First-principles data

Hf5C4N (Immm) | r2SCAN meta-GGA (remark: 99% if the elements aren't told apart) | share of the equilibrium shape on its main form of face: 66 %